Formula	Space group	Theory	Bulk modulus B0 [GPa]
BIn₂N₃	Cmc2₁	PET-MAD-S 1.6 (machine-learned potential)	203
Hg2Zn3S4Se	Imm2	PBEsol	68
BiBrCdO₂	P2₁/m	MACE-MPA-0+D3(BJ) (machine-learned potential)	47
Ge₂O₅Zn	Cmcm	rigid-ion Morse (force field)	191
MgO₁₀Sn₄Zn	Amm2	PBEsol	146
Cu₂MgO₄Ti	C2/m	MACE-MPA-0 (machine-learned potential)	132
Co₃RuSi₈	Pm-3m	PET-OMat-S (machine-learned potential)	173
PtSe₄Ti	P-3m1	optB88-vdW	41